DFT results

r2SCAN+SOC gives the (100) Nb6WRh surface (I4/mmm, tetragonal) (9.1 Å thick) a calculated band-gap energy of 0.00 eV. DFT-LDA predicts that the (010) Ir2Sn3 surface (C2/c, monoclinic) (6.0 Å thick) has a calculated band-gap energy of 0.00 eV. HSEsol gives the (001) Sr2Rh3Sb4 surface (Fmmm, orthorhombic) (6.6 Å thick) a calculated band-gap energy of 0.00 eV. HISS gives CaMnCl6 (C2) a calculated band-gap energy of 2.30 eV. HSE predicts that BaLaAu2Sn2 (P-3m1, trigonal) has a calculated band-gap energy of 0.00 eV. TASK predicts that CsRbHCl (R3m, rhombohedral) has a calculated band-gap energy of 5.82 eV. r2SCAN+SOC gives the (100) Ca2Pt2Sn surface (Immm, orthorhombic) (4.4 Å thick) a calculated band-gap energy of 0.00 eV. optB88-vdW gives the (010) NaPSe3 surface (C2/m, monoclinic) (15.3 Å thick) a calculated band-gap energy of 1.31 eV.